First-principles data

When Se substituting for At in a sheet of At (1 in 32) is calculated with DFT (LDA), the electron affinity is 5.96 eV.
When tetragonal YCuOSe(100) surface in P4/nmm (3.8 Å film) is calculated with r²SCAN+D3(BJ)-ATM, the electron affinity is 2.91 eV.
We ran HSEsol on tetragonal BeTl$_{2}$GeTe$_{4}$(001) surface in I$\bar{4}$2m (9.8 Å film) and found that its electron affinity is 4.50 eV.
When a two-dimensional crystal of monoclinic Bi$_{2}$In$_{2}$Sb$_{2}$Te$_{9}$ in Cm (2 layers) is calculated with rVV10 (remark: doubtful), the electron affinity is 5.17 eV.